Computed values

Compound & Symmetry & System & Theory & Remark & Result \\
\hline
SnGeO$_{3}$ & #63 & - & r²SCAN & doubtful & hole effective mass (harmonic mean over directions) 0.556 m₀ \\
SnSi$_{3}$Te$_{8}$ & #5 & - & N12 & - & hole effective mass (harmonic mean over directions) 0.441 m₀ \\
AuPF$_{6}$ & #225 & - & GGA-PBEsol & doubtful & hole effective mass (harmonic mean over directions) 3.961 m₀ \\
CdB$_{2}$O$_{4}$ & #87 & lattice fixed to that of MgB$_{2}$O$_{4}$ & GGA-PBEsol & - & hole effective mass (harmonic mean over directions) 1.391 m₀ \\
Cd$_{2}$As$_{3}$I & #15 & under biaxial strain of +1% in the (010) plane & r²SCAN & - & hole effective mass (harmonic mean over directions) 0.575 m₀; strain energy per atom 0.946 meV/atom; average in-plane stress (tensile positive) 0.666 GPa \\
C$_{6}$H$_{11}$NO$_{2}$ & #2 & - & r²SCAN+D3(BJ) & doubtful & hole effective mass (harmonic mean over directions) 4.131 m₀ \\
Fr$_{2}$KScCl$_{6}$ & #225 & - & r²SCAN & doubtful & hole effective mass (harmonic mean over directions) 2.447 m₀ \\
H3PO4 & Cm & at 1 GPa & r²SCAN+D3(BJ) & doubtful & hole effective mass (harmonic mean over directions) 2.883 m₀ \\
La$_{2}$Hf$_{2}$O$_{7}$ & #4 & - & HSE & doubtful & hole effective mass (harmonic mean over directions) 3.078 m₀ \\
Tl2AgRhCl6 & Fm-3m & - & GGA-PBEsol & doubtful: two programs disagree under PBEsol & hole effective mass (harmonic mean over directions) 2.510 m₀ \\
CuAgSbO$_{3}$ & #7 & lattice fixed to that of CuAgBiO$_{3}$ & BEEF-vdW & doubtful & hole effective mass (harmonic mean over directions) 1.946 m₀ \\
LaPb$_{2}$TaO$_{6}$ & #87 & - & GGA-PBEsol & - & hole effective mass (harmonic mean over directions) 0.638 m₀ \\
TlMnBr$_{3}$ & #221 & lattice fixed to that of TlMnCl$_{3}$ & EV93 & - & hole effective mass (harmonic mean over directions) 0.718 m₀; maximum local spin moment 4.194 μB \\
BiGaSO$_{6}$ & #149 & - & LDA & - & hole effective mass (harmonic mean over directions) 0.614 m₀ \\
YTaN2O & P4mm & at 2.5 GPa & r²SCAN & - & hole effective mass (harmonic mean over directions) 0.471 m₀ \\
CdZn$_{3}$S$_{2}$Se$_{2}$ & #35 & lattice fixed to that of PbZn$_{3}$S$_{2}$Se$_{2}$ & GGA-PBEsol & - & hole effective mass (harmonic mean over directions) 0.288 m₀; Hill shear modulus 22.76 GPa; VRH Young's modulus 58.47 GPa; ν$_{VRH}$ 0.284; longitudinal sound velocity v$_{l}$ (polycrystalline) 3.985 km s⁻¹ \\
YAlCO & #186 & - & OFR2 & - & hole effective mass (harmonic mean over directions) 0.625 m₀; median optical transition energy 5.362 eV \\
Rb$_{2}$AgAuCl$_{5}$F & #42 & - & BEEF-vdW & - & hole effective mass (harmonic mean over directions) 0.649 m₀ \\
AgZn$_{2}$GaTe$_{4}$ & #121 & - & r²SCAN & - & hole effective mass (harmonic mean over directions) 0.241 m₀ \\
1T-SnSe$_{2}$ & #164 & under biaxial strain of -0.75% in the (10-10) plane & LDA & doubtful & hole effective mass (harmonic mean over directions) 0.408 m₀ \\
HfTiFe$_{3}$P$_{2}$ & #160 & - & LDA (VWN) & - & hole effective mass (harmonic mean over directions) 0.528 m₀ \\
AlScGe$_{2}$O$_{7}$ & #5 & - & MS1 & - & hole effective mass (harmonic mean over directions) 3.555 m₀ \\
Mg$_{6}$S$_{3}$SeTe$_{2}$ & #8 & - & GGA-PBEsol & doubtful & hole effective mass (harmonic mean over directions) 0.545 m₀ \\
Cd$_{5}$Mg$_{2}$STe$_{6}$ & #8 & - & r²SCAN & - & hole effective mass (harmonic mean over directions) 0.320 m₀ \\